{"compound": "electron-induced loss of a singly charged bromine cation from gas-phase InOBr leaving neutral InO and 2 free electrons", "method": "PBE0-D3(BJ)//ωB97X-D3(BJ)", "remark": "not checked against measurements", "thermochemical threshold at 0 K [eV]": 14.43}
{"compound": "the gas-phase ion-pair formation e⁻ + CH2FO → HCOF⁺ + H⁻ + e⁻", "system": "parent molecule: fluoromethoxy radical", "method": "B2GP-PLYP-D3(BJ)//ωB97X-D3(BJ)", "remark": "not checked against measurements", "thermochemical threshold at 0 K [eV]": 12.12}
{"compound": "gas-phase dissociative ionization e⁻ + 1-C4H8 → CH3CHCHCH2 + H⁺ + 2 e⁻", "system": "parent molecule: 1-butene", "method": "PBE0-D3(BJ)//ωB97X-D3(BJ)", "thermochemical threshold at 0 K [eV]": 16.98}
{"compound": "electron-induced ion-pair dissociation of gaseous TiCl₃(NSi₂H₆) into the TiCl₃⁻ anion and a rearranged NSi₂H₆⁺ cation", "method": "ωB97M-V//ωB97X-D3(BJ)", "remark": "not checked against measurements; far from the other functionals", "thermochemical threshold at 0 K [eV]": 7.11}
{"compound": "gas-phase dissociative ionization e⁻ + InMe2(OtBu) → InMe2⁺ + OtBu + 2 e⁻", "method": "B2GP-PLYP-D3(BJ)//ωB97X-D3(BJ)", "remark": "not checked against measurements", "thermochemical threshold at 0 K [eV]": 9.33}
{"compound": "gas-phase dissociative ionization e⁻ + SiCpCl → SiCl⁺ + Cp + 2 e⁻", "method": "PBE0-D3(BJ)//ωB97X-D3(BJ)", "remark": "not checked against measurements", "thermochemical threshold at 0 K [eV]": 10.64}
{"compound": "gas-phase dissociative electron attachment e⁻ + Hf(SiMe3)(OMe)3 → Hf(OMe)3⁻ + SiMe3", "method": "ωB97M-V//ωB97X-D3(BJ)", "remark": "not checked against measurements", "thermochemical threshold at 0 K [eV]": 2.54}
{"compound": "gas-phase dissociative ionization e⁻ + ZrCpCl2 → ZrCpCl + Cl⁺ + 2 e⁻", "method": "B2GP-PLYP-D3(BJ)//ωB97X-D3(BJ)", "remark": "not checked against measurements", "thermochemical threshold at 0 K [eV]": 18.05}
{"compound": "gas-phase DEA pathway of IrF₃(NH₂) with IrF₃⁻ as the ionic fragment and NH₂ as the neutral fragment", "method": "CCSD(T)//ωB97X-D3(BJ)", "remark": "not checked against measurements; a ground state's spin is unsure", "thermochemical threshold at 0 K [eV]": 0.09}
{"compound": "the gas-phase dissociative ionization e⁻ + SnCl(OMe) → SnCl + OCH3⁺ (rearranged) + 2 e⁻", "method": "ωB97M-V//ωB97X-D3(BJ)", "remark": "not checked against measurements", "thermochemical threshold at 0 K [eV]": 10.56}
{"compound": "the gas-phase dissociative ionization e⁻ + OsOF2 → OsOF⁺ + F + 2 e⁻", "method": "ωB97M-V//ωB97X-D3(BJ)", "remark": "not checked against measurements; a ground state's spin is unsure; spin-contaminated", "thermochemical threshold at 0 K [eV]": 14.33}
{"compound": "gas-phase dissociative ionization e⁻ + BCl(NMe3) → B(NMe3) + Cl⁺ + 2 e⁻", "method": "ωB97M-V//ωB97X-D3(BJ)", "remark": "not checked against measurements", "thermochemical threshold at 0 K [eV]": 17.93}
{"compound": "gas-phase dissociative electron attachment e⁻ + TaCl4(NMe2) → TaCl3(NMe2)⁻ + Cl", "method": "B2GP-PLYP-D3(BJ)//ωB97X-D3(BJ)", "remark": "not checked against measurements; a ground state's spin is unsure", "thermochemical threshold at 0 K [eV]": 2.90}
{"compound": "dissociative attachment process e + CH₃Br → Br⁻ + CH₃ in the gas phase", "method": "PBE0-D3(BJ)//ωB97X-D3(BJ)", "remark": "not checked against measurements", "thermochemical threshold at 0 K [eV]": -0.32}
{"compound": "the gas-phase dissociative electron attachment e⁻ + InOI → InI⁻ + O", "method": "CCSD(T)//ωB97X-D3(BJ)", "remark": "not checked against measurements", "thermochemical threshold at 0 K [eV]": 1.73}
{"compound": "dissociative electron ionisation of an isolated Mo(CO)₅(PH₃) molecule into Mo(CO)₅⁺, neutral PH₃ and 2 outgoing electrons", "method": "r2SCAN-D4//ωB97X-D3(BJ)", "remark": "not checked against measurements", "thermochemical threshold at 0 K [eV]": 9.88}
{"compound": "F-atom loss on electron ionization of gaseous SiFClI₂ (products: SiClI₂⁺ + F + 2 e⁻)", "method": "B2GP-PLYP-D3(BJ)//ωB97X-D3(BJ)", "remark": "not checked against measurements", "thermochemical threshold at 0 K [eV]": 13.55}
{"compound": "the gas-phase dissociative electron attachment e⁻ + CH2Br2 → CH2Br⁻ + Br", "method": "B2GP-PLYP-D3(BJ)//ωB97X-D3(BJ)", "remark": "not checked against measurements", "thermochemical threshold at 0 K [eV]": 1.88}
{"compound": "gas-phase dissociative ionization e⁻ + ZrCl3(OSiMe3) → ZrCl2(OSiMe3) + Cl⁺ + 2 e⁻", "method": "ωB97M-V//ωB97X-D3(BJ)", "remark": "not checked against measurements", "thermochemical threshold at 0 K [eV]": 18.00}
{"compound": "gas-phase ion-pair formation e⁻ + NbMe2 → NbMe⁺ + CH3⁻ + e⁻", "method": "B2GP-PLYP-D3(BJ)//ωB97X-D3(BJ)", "remark": "not checked against measurements", "thermochemical threshold at 0 K [eV]": 9.49}
{"compound": "gas-phase dissociative ionization e⁻ + SiF3(StBu) → SiF3 + StBu⁺ (rearranged) + 2 e⁻", "method": "PBE0-D3(BJ)//ωB97X-D3(BJ)", "remark": "not checked against measurements", "thermochemical threshold at 0 K [eV]": 10.25}
{"compound": "gas-phase DEA pathway of Ru(C₂H₄)(CO)₄ with Ru(C₂H₄)(CO)₃⁻ as the ionic fragment and CO as the neutral fragment", "method": "PBE0-D3(BJ)//ωB97X-D3(BJ)", "remark": "not checked against measurements", "thermochemical threshold at 0 K [eV]": -0.17}
{"compound": "gas-phase dissociative electron attachment e⁻ + AlMe2(OSiH3) → AlMe(OSiH3)⁻ + CH3", "method": "CCSD(T)//ωB97X-D3(BJ)", "remark": "not checked against measurements", "thermochemical threshold at 0 K [eV]": 2.20}
{"compound": "dissociative electron capture by gaseous GaF₂Br to give GaFBr⁻ and atomic fluorine", "method": "CCSD(T)//ωB97X-D3(BJ)", "remark": "not checked against measurements", "thermochemical threshold at 0 K [eV]": 2.17}
{"compound": "the gas-phase dissociative electron attachment e⁻ + Ru(CO)3(OH2) → Ru(CO)3⁻ + H2O", "method": "ωB97M-V//ωB97X-D3(BJ)", "remark": "not checked against measurements", "thermochemical threshold at 0 K [eV]": -0.67}
{"compound": "dissociative attachment process e + ZrCl₂I → Cl⁻ + ZrClI in the gas phase", "method": "ωB97M-V//ωB97X-D3(BJ)", "remark": "not checked against measurements", "thermochemical threshold at 0 K [eV]": 1.65}
{"compound": "gas-phase dissociative ionization e⁻ + HfCl2(OMe)2 → HfCl(OMe)2⁺ + Cl + 2 e⁻", "method": "r2SCAN-D4//ωB97X-D3(BJ)", "remark": "not checked against measurements", "thermochemical threshold at 0 K [eV]": 11.85}
{"compound": "F-atom loss on electron ionization of gaseous OsO₂F₂ (products: OsO₂F⁺ + F + 2 e⁻)", "method": "PBE0-D3(BJ)//ωB97X-D3(BJ)", "remark": "not checked against measurements", "thermochemical threshold at 0 K [eV]": 13.63}
{"compound": "gas-phase dissociative electron attachment e⁻ + SiMe2Br → SiMeBr + CH3⁻", "method": "PBE0-D3(BJ)//ωB97X-D3(BJ)", "remark": "not checked against measurements", "thermochemical threshold at 0 K [eV]": 2.60}
{"compound": "dissociative electron capture by gaseous SiF₂(SH) to give SiF(SH)⁻ and atomic fluorine", "method": "r2SCAN-D4//ωB97X-D3(BJ)", "remark": "not checked against measurements", "thermochemical threshold at 0 K [eV]": 4.10}
{"compound": "gas-phase ion-pair formation e⁻ + SiMeBr3 → SiBr3⁻ + CH3⁺ + e⁻", "method": "r2SCAN-D4//ωB97X-D3(BJ)", "remark": "not checked against measurements", "thermochemical threshold at 0 K [eV]": 10.75}
{"compound": "OH⁻ formation from MgF(OH) by gas-phase DEA with loss of neutral MgF", "method": "PBE0-D3(BJ)//ωB97X-D3(BJ)", "remark": "not checked against measurements", "thermochemical threshold at 0 K [eV]": 2.80}